Simulation summary

- amorphous HfO2 with 6.7 OH per nm², C atom (bonded to 3 H and N; one of 6 alike) of intact adsorbed HfCp(NMe2)3, coverage 0.84 per nm²: r2SCAN+rVV10 (remark: one small patch, and a learned potential made the glass; at best metastable, as a reacted form is lower; a bond of the surface opens) shortest bond length C-H 1.09 Å, longest bond length C-H 1.10 Å, bond length C-N 1.45 Å, height above the adsorbate-free surface's top heavy atom 4.2 Å
- gas-phase reaction CoH(CO)4 → Co(CO)4 + H: a collision-limit estimate on PBE0-D3(BJ) (remark: not checked against measurements) log10 of an upper bound on the high-pressure rate constant in s⁻¹ (200 °C) -9.7, log10 of an upper bound on the high-pressure rate constant in s⁻¹ (300 °C) -5.0, log10 of an upper bound on the high-pressure rate constant in s⁻¹ (400 °C) -1.7
- clean W(110) single-crystal surface, ordered monolayer of the thiol C2H6S (R-SH → RS* + ½ H2, R = ethyl), 1-molecule cell, 4.72 molecules/nm²: BEEF-vdW on rev-vdW-DF2 geometries (remark: not checked against measurements) reaction energy per molecule (from the uncoated surface and the gas, negative if favourable) -2.15 eV, work function of the uncoated surface 5.07 eV
- slab of hexagonal wurtzite AlN(0001) in contact on both sides with the (0001) surface of short-circuited ruthenium electrodes, 12 cation planes thick, hcp Ru strained to fit the film, abrupt single-domain model: r2SCAN+rVV10 (remark: not checked against measurements; sensitive to the k-mesh) out-of-plane electric field in the film (negative if it opposes the polarization) 0.6 MV/cm
- InGaZnO₄ in P2/m, #10, H interstitial defect paired with an O interstitial (Hᵢ–Oᵢ), row-ordered Ga/Zn, charge state +1, at the O site coordinated to 1 Ga (1.94 Å) and 3 In (2.21–2.23 Å): r²SCAN Bader charge of O (one atom 3.4 Å from the defect's centre) -1.28 e, Bader charge of O (one atom 3.5 Å from the defect's centre) -1.30 e, Bader charge of O (one atom 4.0 Å from the defect's centre) -1.28 e, Bader charge of Zn (one atom 4.1 Å from the defect's centre) 1.31 e, Bader charge of O (one atom 4.2 Å from the defect's centre) -1.29 e
- SiCl₄* → SiCl₃* + Cl* on Mo(111): harmonic transition-state theory on RPBE//rev-vdW-DF2 (remark: it probably has a faster way to split; no saddle, as the path falls straight to the products; a reactant or product has no intact minimum; further bonds break past the saddle) log10 of the backward rate constant in s⁻¹ (300 °C, per site at unit coverages) 1.1
- CuCl adsorbed on θ-CuAl₂(001) with Al termination: optB88-vdW//rev-vdW-DF2 (remark: the same calculation in rev-vdW-DF2 missed its lab check; some starts fell apart, so it may be short-lived) adsorption energy (negative if bound) -3.34 eV, formation energy (against Cu(s), HCl(g) and H2(g)) -1.32 eV
- sinoite (Si₂N₂O), O-site vacancy (V_O), charge +1, spin 1/2, about Cs symmetry, nucleus: N with 3 Si at 1.69 to 1.75 Å, 1.69 Å from the atom with the most spin, mean of 2 alike, the lower in isotropic coupling's size of 2 such: HSE (remark: this charge is never the stable one) isotropic ¹⁴N hyperfine coupling a 12.9 MHz, axial ¹⁴N hyperfine coupling b (A∥ = a + 2b) 2.83 MHz, quadrupole coupling eQVzz/h of ¹⁴N -2.01 MHz, field-gradient asymmetry η 0.27, net spin on the atom (in its Voronoi cell) 0.054 electrons, net s spin on the atom (in its PAW sphere) 0.005 electrons
- aqueous-phase scission of the molybdenum–oxygen bond in MoO₂(OH)-OMoO₂OH (a molecular model for MoO₃) by the F⁻ ion, 3 additional explicit waters, etchant concentration 1 mol/L, via initial coordination of the entering group to the metal: PBE0-D3(BJ)/SMD//B3LYP-D4 (remark: this method missed its lab check; the vibrations don't confirm a saddle; includes the metal's uptake of water; the metal may hold too few waters; forms with a further bridge, which can be much lower, were left out) Gibbs energy of the second transition state relative to the separated reactants (Mo-O breaks, 25 °C) -17.2 kJ/mol
- Cu(100) + 23.7 H/nm² (adsorbed on the bare surface), removal of one surface atom as Cu(g), 1.01 nm² surface cell: r2SCAN+rVV10 (remark: not checked against measurements; a rebuilt layer, which a real surface needn't reach; an upper bound) removal energy (at the easiest site found, with any ligands taken from the surface) 4.40 eV
- gaseous CoF(NH2)⁻, anion of: amidofluorocobalt: ωB97M-V//ωB97X-D3(BJ) ground-state spin multiplicity 3
- rutile TiO₂ with 1 Ti replaced by In and 1 by P in a supercell of 8 formula units, lowest-energy arrangement identified, zero stress, space group Cm (No. 8), axes of the ideal rutile cell with a ≤ b: GGA-PBEsol (remark: the same calculation in r2SCAN+rVV10 missed its lab check; the cell is polar, so this may be a frozen ferroelectric's response; undoped rutile TiO2 comes out much too soft) soft-mode frequency along a 42 cm-1, soft-mode frequency along b 42 cm-1, soft-mode frequency along c 127 cm-1, soft-mode share of the ionic permittivity along a 0.11, soft-mode share of the ionic permittivity along b 0.11, soft-mode share of the ionic permittivity along c 0.47